Computed values

Crystal & Space group & System & Theory & Result \\
\hline
orthorhombic LaNi5Ge3 & Cmcm & interstitial F atom (F_i) & DFT-PBEsol & single-atom fluorine binding energy in the host 2.04 eV; lattice volume expansion due to a single fluorine interstitial 11.6 Å³; change in the cell's net magnetic moment due to a single fluorine interstitial 0.00 μB \\
monoclinic Ba8La15TiO32 & C2/m & - & DFT-HSE06 & cell volume per atom 20.0 Å3/atom \\
monoclinic SmNbO4 & C2/c & - & r2SCAN+rVV10, averaged at 300 K & average hole effective mass 2.08 m₀ \\
LiPb24O48 & P-4 & no spin & DFT-r2SCAN & formation enthalpy -1.00 eV/atom \\
Pb3UO6 & Pnma & - & DFT-r2SCAN & formation enthalpy -2.12 eV/atom \\
tetragonal Pd2InAl & P4/mmm & - & DFT-r2SCAN & average energy of a set of vacancies 0.74 eV \\
orthorhombic CuGePS & Pca2_1 & - & DFT-HSE06 & formation enthalpy -0.30 eV/atom \\
monoclinic Cd2Mn3O8 & C2/m & - & DFT-r2SCAN & net spin moment 0.00 μB/atom \\
orthorhombic MnNi3Ga & Amm2 & - & DFT-r2SCAN & net spin moment 0.93 μB/atom \\
orthorhombic SrMgSi & Pnma & - & DFT-r2SCAN & formation enthalpy -0.47 eV/atom \\
triclinic Sc6Hf30N24H & P1 & spin polarisation off & DFT-r2SCAN & crystal density 11.91 g/cm3; cohesive energy 7.02 eV/atom; DOS(EF) 0.345 per eV per atom \\
rock-salt SrS & - & (100) slab & DD-RSH-CAM, as a correction to r2SCAN+rVV10 & IP (DD-RSH-CAM) 5.67 eV; electron affinity χ calculated with DD-RSH-CAM 1.40 eV \\